First-principles data

We ran r2SCAN on a N-for-O substitution (NO) in α-quartz silicon dioxide in P3221 (charge -1, atom: Si with 1 N at 1.62 Å and 3 O at 1.65 to 1.66 Å, 1.6 Å from the defect) and found that its ground-state partial charge on silicon from Bader analysis is 3.17 e and its shift in the QTAIM atomic charge of Si from its value in the defect-free crystal is -0.06 e.